Simulation summary

Crystal	Space group	Method	Remark	E_f [eV atom⁻¹]
Ti5GeSb2	I4/mcm	r2SCAN+D3(BJ)-ATM	doubtful: it includes the strain energy of another functional's geometry	-0.7
Mg-Pd-Zn compound MgPd₅Zn₂	I4/mmm	PET-OMAD-S (machine-learned potential)	-	-0.6
Zr4FeCu3	P4/mmm	HSE06	doubtful: it includes the strain energy of another functional's geometry	0.0
Y₅ScP₂As₃Sb	Cm	r2SCAN-L	doubtful: it includes the strain energy of another functional's geometry	-1.6